Calculations on InGeP (space group P3m1, trigonal) with LDA (remark: doubtful: it includes the strain energy of another functional's geometry) yield an energy relative to the P63mc structure of -46.95 meV/atom.